Calculated properties

We ran r2SCAN+rVV10 on ZnBiSeBr₃ [P3m1] and found that its electron effective mass is 0.27 m_e. We ran r2SCAN+rVV10 on half-Heusler BiRhZr and found that its electron effective mass is 1.29 m_e.